Compound, Symmetry, Functional, Result
RuO7N2, "C2/m, monoclinic", r2SCAN+rVV10, calculated band gap 0.55 eV
Ga3MnTi4, "P4/mmm, tetragonal", r2SCAN meta-GGA, ρ 6.04 g/cm3; formation energy with respect to competing phases 65 meV atom⁻¹; atomization energy per atom 4.23 eV/atom; DOS at EF 0.75 per eV per atom
Nb12MnIr3, Fm-3, r2SCAN meta-GGA, shear modulus 102 GPa; E 263 GPa
Al7VLi7Si8, "F-43m, cubic", r2SCAN meta-GGA, heat of formation -0.14 eV/atom